Computed values

Ir6RhTi (space group Fm-3m) was studied in r2SCAN, where its Re εr at 633 nm wavelength equals -12 and its imaginary dielectric function ε2(633 nm) equals 45. IrY2CaO6 (space group P21/c) was studied in r2SCAN, where its effective hole mass along a direction tilted 15° from the normal to the a–b plane equals 2.9 mₑ, its hole mass 15° off the a-axis equals 3.7 mₑ and its hole mass along the b-axis equals 4.4 mₑ. Sr2CmRuO6 (space group P21/c) was studied in HSE06, where its calculated bandgap energy equals 1.63 eV. Within r²SCAN+rVV10 shifted to the HSE06 gap, GaCuI3Br (space group P1) is found to have a refractive index n for 589 nm light polarised at 35° to the c axis of 2.19, a refractive index at 589 nm for light polarized at 45° to b of 2.24 and a refractive index n for 589 nm light polarised at 56° to the c axis of 2.28. Within r2SCAN, LaRhGa6 (space group P4/mmm) is found to have a La 5d projected DOS at the Fermi level (states/eV per La atom) of 0.38, a La 4f projected DOS at the Fermi level (states/eV per La atom) of 0.14, a Rh 4d projected DOS at the Fermi level (states/eV per Rh atom) of 0.31, a Ga 4s projected DOS at the Fermi level (states/eV per Ga atom) of 0.038 and a Ga 4p projected DOS at the Fermi level (states/eV per Ga atom) of 0.23. Mo2Pr2C3 (space group P21/c) was studied in r2SCAN, where its imaginary part of the dielectric constant due to interband transitions at 3 eV equals 13 and its imaginary part of the dielectric constant due to interband transitions at 5 eV equals 11. Within r2SCAN, Y8P3NSe3 (space group R-3m) is found to have a Fermi-level density of states of 0.50 per eV per atom. AgCuMgF6 (space group P-31c) was studied in r2SCAN, where its NN Cu–F separation equals 1.92 Å, its NN Mg–F separation equals 1.99 Å and its NN Ag–F separation equals 2.35 Å. Within r2SCAN, Cu3Rh2Ni4 (space group C2/m) is found to have a V/N of 11.7 Å³ per atom. Within r2SCAN, In3Pd12Hf (space group P4/mmm) is found to have a free-carrier plasma frequency of 3.55 eV, an rms band velocity at the Fermi level of 3.63 ×10⁵ m/s, a product of resistivity and mean free path of 16.9 ×10⁻¹⁶ Ω m², a minimum plasma frequency of 2.20 eV, a largest principal plasma frequency of 4.06 eV and a resistivity–mean free path product along the best axis of 13.8 ×10⁻¹⁶ Ω m². Within r²SCAN+rVV10, Bi4Ba8H2O (space group I4/mmm) is found to have an absolute value of the nuclear quadrupole coupling constant of hydrogen of 0.0031 MHz and a highest NQR transition frequency for H of 0.0024 MHz. Within r²SCAN+U, cubic double perovskite WNiSr2O6 is found to have a bandgap pressure coefficient αP of -11.7 meV/GPa, a calculated volume deformation potential of the band gap aV of 1.83 eV, a volume scaling exponent of the magnetic moment of -0.02 and a bulk modulus under hydrostatic loading of 156 GPa.